Computed values

CuI$_2$ [P4/mmm] by GFN1-xTB (tight binding) => density of states within about 0.2 eV of the Fermi level 0.470 states/eV per atom, mean Fermi velocity 6.782 10⁵ m/s, elastic constant C11 134.0 GPa, elastic constant C12 44.74 GPa, elastic constant C13 0.87 GPa, elastic constant C33 18.14 GPa
TaNi2 [I4/mmm], at 5 GPa by GGA-PBEsol => lattice constant a 3.112 Å, lattice constant c 7.749 Å, density 13.20 g/cm³, mean distance to the nearest neighbour 2.550 Å, shortest distance from Ta to its first shell of neighbours 2.554 Å, longest distance from Ta to its first shell of neighbours 2.579 Å [lab value: TaNi2 (Cr2Al type, I4/mmm) at ambient pressure: a = 3.16, c = 7.95 Å (X-ray powder diffraction)]
ZnGeN$_2$ [P-6m2] by PBE+D3(BJ) => density of states within about 0.2 eV of the Fermi level 0.371 states/eV per atom, mean Fermi velocity 3.293 10⁵ m/s
FeNiTi$_2$O$_6$ [R3], (0001) biaxial strain, ε = -1% by SevenNet-0 (machine-learned potential) => volume 10.5 Å³ per atom
RbKCoO$_2$ [P2$_1$2$_1$2$_1$] by PBE+U => net moment 0.00 μB per atom
AgCrSSe [R3m] by GGA-PBE => energy of formation -0.42 eV per atom
TiPtSi [F-43m], at 16 GPa by GGA-PBE => volume 15.8 Å³ per atom
WMoSe4, sheet by GLLB-SC => hole mass (harmonic mean over directions) 0.519 m_e
SnZnO$_2$ [P2$_1$/m] by DFT-LDA => mean electron mass 0.39 electron masses
ordered Sc$_{0.5}$Al$_{0.5}$N [C2/m] by GW (G₀W₀@PBE) => calculated band gap 1.95 eV
KNbO$_3$ [P4mm], under uniaxial strain of +2% in the [100] direction by GW (G₀W₀@PBE) => calculated smallest direct gap 3.430 eV
ZrNb$_2$MoN$_4$ [P3m1] by PET-OMat-S (machine-learned potential) => shear modulus (Hill average) 150.8 GPa, Young's modulus (Hill average) 383.5 GPa, elastic constant C11 422.2 GPa, elastic constant C12 160.2 GPa, elastic constant C13 205.8 GPa, elastic constant C33 568.4 GPa